Computed values

Task: estimate the r²SCAN result for tetragonal Sn₂CuPd₉ (P4/mmm, tetragonal) (remark: metallic, and in good metals electrons carry most of the heat).
Answer: B/G 4.25, longitudinal wave speed cL 4.44 km s⁻¹, transverse sound velocity 1.88 km s⁻¹, average sound speed v_avg 2.12 km s⁻¹, θD 254 K and glass limit of κ_lat 0.74 W m-1 K-1